Computed values

According to r2SCAN+rVV10, averaged at 300 K, hexagonal CsHgNO3Cl2 in P63/mmc (remark: or more) has a direction-averaged hole mass of 50.00 m_0.

According to r2SCAN+U, without spin-orbit coupling, averaged at 300 K, over all directions, cubic Nb8InCo7Sr16O48 in Fm-3m has a direction-averaged hole mass of 6.52 m_0.

At the r2SCAN+rVV10, averaged at 300 K level, monoclinic Ga4K2O7 in P21/c shows a direction-averaged hole mass of 8.77 m_0.

According to r2SCAN+rVV10, averaged at 300 K, orthorhombic lithium thiogallate (LiGaS2) in Pna21 has a direction-averaged hole mass of 1.13 m_0.

According to r2SCAN, averaged at 300 K, over all directions, rhombohedral aluminum monoselenide (AlSe) in R3m has a direction-averaged hole mass of 0.71 m_0.

At the r2SCAN+rVV10, averaged at 300 K level, ZnIn2SnO6 in R3 shows a direction-averaged hole mass of 4.00 m_0.

At the r2SCAN+rVV10, averaged at 300 K level, tetragonal BeZnO2 in I-42d shows a direction-averaged hole mass of 1.92 m_0.

According to r2SCAN+rVV10, averaged at 300 K, orthorhombic Be2HgSe3 in Fdd2 has a direction-averaged hole mass of 0.69 m_0.

At the r2SCAN, averaged at 300 K, over all directions level, hexagonal Al2AuAgO4 in P-6m2 shows a direction-averaged hole mass of 0.73 m_0.

According to r2SCAN+U+rVV10, without spin-orbit coupling, averaged at 300 K, over all directions, alpha-MnMoO4 in C2/m has a direction-averaged hole mass of 4.40 m_0.

According to r2SCAN, without spin-orbit coupling, averaged at 300 K, over all directions, Sr4Ti3O10 in I4/mmm has a direction-averaged hole mass of 2.53 m_0.

At the r2SCAN+rVV10, without spin-orbit coupling, averaged at 300 K, over all directions level, tetragonal CdBaPF in P4/nmm shows a direction-averaged hole mass of 0.62 m_0.